DFT results

compound & space group & system & method & result \\
\hline
tetragonal CoCaAsH & No. 129 & - & r²SCAN & total magnetic moment per atom 0.00 Bohr magnetons per atom \\
tetragonal SnIn$_2$Te & No. 122 & - & r2SCAN+rVV10 & E$_f$ -0.20 eV atom⁻¹ \\
tetragonal Sn$_2$Ni$_9$Nb & No. 123 & H interstitial & r²SCAN & E$_{bind}$ (single H interstitial) 0.15 eV; volume change on inserting one H atom 1.9 Å³; change in total cell magnetisation on addition of one hydrogen atom 0.00 μB \\
hexagonal Al$_4$MgLa & No. 191 & (10-12) facet & r²SCAN & vacuum work function 3.84 eV \\
monoclinic ordered Hf$_{0.5}$Ti$_{2.5}$C$_2$ & No. 12 & - & r²SCAN & ρ 6.09 g/cm³; energy above the lowest-energy combination of other phases 94 meV per atom; cohesive energy 6.84 eV atom⁻¹; total DOS at the Fermi energy 0.57 per eV per atom \\
orthorhombic Sb$_7$O$_6$F$_9$ & No. 39 & - & r²SCAN & total magnetic moment per atom 0.00 Bohr magnetons per atom \\
orthorhombic Ag$_2$S$_3$ & No. 43 & - & HSE06 & calculated direct band gap 2.00 eV; calculated E$_g$ (with SOC) 1.97 eV \\
monoclinic Mg$_3$CaLi$_9$ & No. 12 & - & r²SCAN & V/N 23.3 Å³/atom \\